We ran HSE06 on RuGa2 (Fddd) (on the lattice of RuAl2) and found that its calculated E_g (direct) is 1.393 eV.

When Sc1 Ti5 W2 Zn4 (I4/mmm) is calculated with r2SCAN+D3(BJ)-ATM, the magnetic moment is 0.10 μB/atom.

We ran HSE06 on IrRhPt10 (I4/mmm) and found that its cell volume per atom is 14.9 Å³ per atom.

When Ag1 Ni4 Zr1 (F4̄3m) is calculated with PBEsol+DMFT, the maximum long-time d-shell magnetic moment in the paramagnetic phase is 0.105 μ_B, the max. instantaneous d moment is 1.014 μ_B and the ratio of the quasiparticle effective mass to the band mass is 1.549.

We ran HSE06 on germanium disulfide (Fdd2) (sheared by +3% between the [001] and [010] axes) and found that its calculated E_g (direct) is 3.712 eV.

When Ru2 Ti3 W1 (P4/mmm) is calculated with HSE06, the calculated energy gap is 0.00 eV.

When B2 Cd1 O6 Ti1 (R3̄) is calculated with GAM, the electron effective mass is 2.55 mₑ.

When Lu2 S4 Sr1 (Fd3̄m) is calculated with r2SCAN, the cell volume per atom is 27.2 Å³ per atom.

When Ag1 Cu1 Sn1 Zr1 (F4̄3m) (lattice fixed to that of ZrRhCuSn) is calculated with HSE06, the calculated energy gap is 0.00 eV.

We ran r2SCAN on ZnAlAsS (R3m) (+1% biaxial strain in the (10-10) plane) and found that its total (electronic + ionic) dielectric constant is 9.9.

We ran r2SCAN on zirconia (C2/m) and found that its total (electronic + ionic) dielectric constant is 15.9. In the lab, ZrO2 (phase not stated) shows a static permittivity of 25 (gate dielectric).

We ran PBEsol on Ge4 Mg1 Zn7 (P4̄3m) and found that its E_f is 0.05 eV per atom.

When Al1 Cl1 S1 (P3m1) (+1.5% uniaxial deformation along [11̄00]) is calculated with LDA (remark: without LO-TO splitting), the highest Γ-point phonon frequency is 575 cm⁻¹.

When η-Ti3N2 (R-3m) (at 4.5 GPa) is calculated with r2SCAN (remark: without LO-TO splitting), the highest Γ-point phonon frequency is 561 cm⁻¹.

When Al1 Pt2 V1 (Fm3̄m) is calculated with AM05 (remark: doubtful: the cell is unstable against strain in DFT), the elastic stiffness coefficient c11 is 156.4 GPa, the elastic stiffness coefficient c12 is 240.2 GPa and the elastic stiffness coefficient c44 is 65.00 GPa.

We ran HSE06+D3(BJ) on B4 C1 Cl6 O1 (R3m) (1.5 GPa) and found that its calculated E_g (direct) is 5.315 eV.